DFT results

Q: What does transition-state theory on r2SCAN+rVV10 give for the reaction Si-O + H2 → Si-H + H-O of one molecule with one Si-O bond in densified a-SiO2 (attack at the Si of one SiO4 unit, 1.62 Å bond taken as typical, leaving O shared by 2 Si with a bridging angle of 137°) (remark: not checked against measurements; the glass is a bond-switching model; no tunnelling or back reaction)?
A: The log10(A/s⁻¹) at 25 °C (ZPE term included in A) is 12.2, the common logarithm of the rate constant in s⁻¹ at T = 400 °C, given a molecule neighboring the bond is -5.5, the reaction rate per bond at 400 °C in equilibrium with a gas reservoir at 1 bar (log10 of the value in s⁻¹) is -14.5, the log10(A/s⁻¹) at 400 °C (ZPE term included in A) is 12.0, the common logarithm of the rate constant in s⁻¹ at T = 900 °C, given a molecule neighboring the bond is 1.8 and the reaction rate per bond at 900 °C in equilibrium with a gas reservoir at 1 bar (log10 of the value in s⁻¹) is -5.5.

Task: estimate the r2SCAN-D4/SMD//B3LYP-D4 with no outer waters result for the aqueous conversion of [Fe(C2H8N2)2(H2O)2]²⁺ (octahedral, quintet, ligand bound by 4 amine N) to [Fe(C2H8N2)2(H2O)2]²⁺ (octahedral, singlet, ligand bound by 4 amine N) (ligand, in any protonation state: ethylenediamine) (remark: not checked against measurements).
Answer: standard Gibbs free energy change at 25 °C 46.5 kJ mol⁻¹

Q: What does BEEF-vdW on rescaled rev-vdW-DF2 geometries give for B diffusing outward at the Mo(100) surface (1.3 B atoms/nm², from the most stable subsurface site within 2.15 Å of the surface to the most stable surface site) (remark: not checked against measurements; a host atom moved far off its site; metastable, as a structure with a displaced host atom lies lower; the saddle leads to a state with a displaced host atom)?
A: The overall energy barrier without zero-point correction is 0.58 eV.

Task: estimate the HSE06 result for an N vacancy with added H and F near the interface of Si3N4 on the polar faces of GaN (1.2 Å into the amorphous Si3N4 from interface 1, the Ga face, (0001), of GaN against Si3N4) (remark: one site in one model).
Answer: net magnetic moment (spin only) in charge state +1 0.00 μB

Task: estimate the r2SCAN ΔSCF on r2SCAN+rVV10 geometries result for a surface Ga atom (bonded to 3 N, and to O of the adsorbate; level with the adsorbate-free surface's top heavy atom) beside intact adsorbed iPrOH on clean (10-10)-oriented GaN surface (adsorbate coverage of 1.01 per nm²) (remark: its lab check passed, but had no case like this; at best metastable, as a reacted form is lower).
Answer: gallium 2p3/2 core-electron binding energy shift (ΔCEBE) from the same level in the substrate 0.32 eV, initial-state term of ΔE_B(Ga 2p3/2) relative to the substrate line 0.08 eV and screening component of the substrate-referenced gallium 2p3/2 binding-energy shift 0.24 eV

Task: estimate the r2SCAN molecular dynamics result for one impact of a neutral 25 eV Cl atom on clean Cu(111) (perpendicular incidence, nominal impact point 0.1 Å from the topmost Cu, incidence axis 0.10 Å from Cu in the top layer and 1.36 Å from Cu 2.1 Å below that layer, T_s = 0 K) (remark: an atom too slow to escape was removed all the same; one trajectory, not a mean).
Answer: kinetic energy of the atoms remaining in or on the target in the last MD frame (529 fs) 3.46 eV, ΔPE at the last time step (529 fs) 6.27 eV and energy dissipated by the damping representing the surrounding solid by the end of the 529 fs run 15.36 eV

Task: estimate the r2SCAN+rVV10 result for the reaction AlBr3* → Al vacancy + AlBr3(g) at a top Al atom (originally bonded to 5 F) on α-AlF3(11-20) slab (1.39 nm^2 surface supercell) (remark: not checked against measurements; a state may be metastable).
Answer: E_des of the etch product 3.24 eV

Task: estimate the LAK on r2SCAN geometries result for an O atom (bonded to 3 Ga; 2.43 Å from the defect) at an O vacancy holding one H (charge +1; as H on metal; the missing O was bonded to 3 Ga; nearest metals Ga at 1.7 Å, Ga at 2.3 Å, Ga at 2.5 Å, Ga at 2.9 Å and Ga at 3.3 Å) in a-GaZnO (Ga:Zn = 5:1) (remark: such values missed their lab check; a learned potential made the glass; the sign means little, as η is near 1).
Answer: C_Q (e²qQ/h) of ¹⁷O -4.53 MHz

Q: What does HSE06 give for a Ga vacancy near the interface of HfO2 on GaAs(110) (3.3 Å into the GaAs from interface 2, the lower (110) face of GaAs against HfO2, at a site bonded to 4 As) (remark: one site in one model; the defect moves or rebonds away from this site)?
A: The net magnetic moment (spin only) in charge state +3 is 0.00 μB and the shortest As···As separation across the vacancy, charge state +3 is 2.48 angstrom.

Q: What does LDA give for bilayer CaI2 (parallel stacking) sliding AbC AbC to AbC BcA (sites labeled bottom to top, uppercase for anions and lowercase for cations) (remark: not checked against measurements; the LDA lacks long-range dispersion)?
A: The interlayer binding energy per unit area in AbC AbC stacking is 7.13 meV/Å².

Task: estimate the RPBE on r2SCAN geometries result for the recoil ejection of HfF3 from the surface of rearranged form of fluorinated monoclinic HfO2(-111), with F, then modified (O replaced by 2 F: 0.8 per nm²) (T = 0 K, supercell area 1.31 nm², outward normal recoil of the whole HfF3 species, with its Hf atom 1.07 Å deeper than the topmost atom and 3 Hf–F bonds to the surface) (remark: not checked against measurements).
Answer: frozen-fragment dissociation energy for loss of neutral HfF3 7.72 eV

Task: estimate the r2SCAN ΔSCF on r2SCAN+rVV10 geometries result for a surface Zn atom (bonded to 2 O and 2 F, and to O of the adsorbate; 1.0 Å below the adsorbate-free surface's top heavy atom) beside intact adsorbed RuO4 on fluorinated wurtzite ZnO(10-10) with 11.9 F per nm² (adsorbate coverage of 0.75 per nm²) (remark: its lab check passed, but had no case like this; the surface is metastable, as it has a lower form).
Answer: zinc 2p3/2 core-electron binding energy shift (ΔCEBE) from the same level in the substrate 0.14 eV, initial-state term of ΔE_B(Zn 2p3/2) relative to the substrate line -0.20 eV and screening component of the substrate-referenced zinc 2p3/2 binding-energy shift 0.34 eV

Q: What does HSE06 on r2SCAN geometries give for Se-doped In2O3 (Ia-3, 6.25% of In sites substituted, 1.9×10²¹ cm⁻³) (periodic supercell, dopant charge state q = 0, site next to 6 O, undoped r2SCAN cell parameters, site point group 1, SOC not included) (remark: this method missed its lab check; another form is close in energy, and other methods may prefer it)?
A: The calculated change in E_g with doping (host-like valence edge to host-like conduction edge) is 0.198 eV.

Task: estimate the r2SCAN+rVV10//rev-vdW-DF2 result for the reaction Zr(N(CH3)2)4(g) → Zr(s) + 4 CH3NCH2(g) + 2 H2(g) (remark: this method missed its lab check, putting depositions too far uphill).
Answer: ΔE_el for the reaction 7.20 eV, ΔG_rxn (200 °C, each gas at 1 bar) 3.20 eV, ΔG_rxn (300 °C, each gas at 1 bar) 2.50 eV and ΔG_rxn (400 °C, each gas at 1 bar) 1.80 eV

Task: estimate the HSE06 on r2SCAN geometries result for the metal with the most spin at an O vacancy holding one H (charge 0; with one electron trapped on metals) in amorphous oxide with a metal composition of In:Ga:Zn = 3:1:1 (remark: not checked against measurements; a learned potential made the glass; this method's Ga and In couplings were 30 to 70% too small in two measured radicals; the isotropic part lacks core polarization; such forms are almost never the stable ones; most sites may ionize in a larger cell; some sites aren't minima in HSE06; some sites have a separate and much higher structure than the next lower charge's).
Answer: average ⁶⁹Ga A_iso over 4 sites where that is Ga 2773 MHz, lowest ⁶⁹Ga Fermi-contact hyperfine coupling across 4 sites where that is Ga 1151 MHz, maximum ⁶⁹Ga A_iso over 4 sites where that is Ga 3766 MHz and 1σ of the ⁶⁹Ga Fermi-contact hyperfine coupling across 4 sites where that is Ga 1217 MHz

Q: What does rev-vdW-DF2 give for the band of the antisymmetric C-H stretch of CH3 bonded to C (2 modes per cell) at the reacting site after the step Ge-H* + Hf(NEtMe)4 → Ge-NEtMe* + HfH(NEtMe)3 on H/Ge(100)-(2×1) at 1 ML coverage (one H on each dimerized Ge) (supercell cross-section 1.3 nm²) (remark: the product may have lower forms)?
A: The ω_harm (intensity-weighted mean) is 3012 1/cm.

Q: What does rev-vdW-DF2 give for the band of the bend of CH bonded to three C (mixed with the motion of the slab's own bonds; 10 modes per cell) at the reacting site before the step C-H* + Hf(NMe2)4 → C-Hf(NMe2)3* + HNMe2 on diamond C(111):H surface (one H per top-layer C) (supercell cross-section 0.9 nm²) (remark: not checked against measurements)?
A: The I_IR per cell (E ⊥ surface) is 0.0 km/mol.

Q: What does HSE06 give for F substituting for O next to La substituting for Hf (FO–LaHf) in ordered Hf0.5Zr0.5O2 (space group No. 7) (polar orthorhombic phase, Hf and Zr in alternate (001) planes, charge +1, spin 1/2, on the O site with 1 Hf and 2 Zr at a mean 2.11 Å, about C1 symmetry, nucleus: F with 2 Zr at 2.12 to 2.21 Å and 1 La at 2.45 Å, part of the defect, 3.41 Å from the atom with the most spin) (remark: a lower, rearranged state exists)?
A: The N↑ − N↓ in the atom's Voronoi cell is 0.000 electrons.

Q: What does r2SCAN+rVV10//rev-vdW-DF2 give for the reaction SiH2I2* → SiHI2* + H* on Ni/Si-terminated NiSi(111) precovered with 6.9 Cl per nm² (1.16 nm² cell) (remark: not checked against measurements; it may split as it lands; the layer rearranges into a higher form than its reference, and a lower one may exist)?
A: The energy change of the surface reaction, each species adsorbed on its own is 0.09 eV.

Task: estimate the r2SCAN+rVV10 result for a free-standing (101) film of 6 cation layers cut from tetragonal (P42/nmc) ZrO2 (indexed on a 3.6 × 3.6 × 5.2 Å cell, 1×2 cell, bare, doped with 1 Si for Zr per 91 Å² cell, dopants in the outermost cation layer) (remark: not checked against measurements; the k-mesh can miss a band edge).
Answer: dopant-side surface ionization potential 7.20 eV, E_vac − E_VBM at the far surface 6.76 eV, electron affinity of the surface near the dopants 3.29 eV, electron affinity (EA) at the face farther from the dopants 2.85 eV and calculated bandgap energy (counting any surface states) 3.91 eV

Q: What does DD-r2SCAN give for Ti substituting for Mg next to an interstitial H atom (Ti_Mg–H_i) in magnesium oxide (space group No. 225) (most favourable atomic arrangement for each defect charge) (remark: the supercell may bias an open shell's anisotropy; not checked against measurements)?
A: The minimum principal component of the elastic dipole tensor, charge state -1, Fermi level at the valence band maximum (positive for expansion) is 13.9 eV, the median eigenvalue of P_ij for q = -1 and E_F = E_v (positive = lattice expansion) is 15.1 eV and the highest elastic dipole principal value for the defect with charge -1, Fermi level at the top of the valence band (expansion positive) is 15.1 eV.

Q: What does r2SCAN give for a Ga atom (bonded to 4 O at 1.81 to 1.86 Å) (the higher in coupling of 2 such) in a-InGaO (In:Ga = 1:5) (pristine structure from quench run 3) (remark: such values missed their lab check; a learned potential made the glass)?
A: The NQCC C_Q for Ga-71 is 16.5 MHz and the asymmetry parameter η of the electric field gradient tensor is 0.18.

Q: What does r2SCAN give for beta-Ga2O3 (C2/m) containing 3.2×10²¹ tantalum atoms per cubic centimeter in place of 8.33% of its gallium atoms (neutral dopant in a periodic supercell, site coordinated by 6 O, undoped r2SCAN lattice parameters, C_s site symmetry, without SOC) (remark: not checked against measurements; dopant states pin the Fermi level, so the carrier count is an estimate)?
A: The doping-induced shift of the lowest majority-spin CBM sublevel is -0.010 eV, the spectral weight of the lowest majority-spin level of the split conduction band minimum is 84 %, the shift ΔE of the second-lowest CBM-derived majority-spin level upon doping is 0.567 eV and the spectral weight of level 2 (second-lowest in energy) of the split conduction band edge, majority spin is 12 %.

Task: estimate the HSE06 result for near-interface C_O in an a-HfO2/a-InGaZn4O7 stack (distance from interface 1 into the amorphous InGaZn4O7: 6.2 Å) (remark: one site in one model; a metastable level; includes a wider rearrangement of the stack; an unsure charge correction; this method missed its lab check).
Answer: E_t − E_v (+5/+4), a-InGaZn4O7 1.01 eV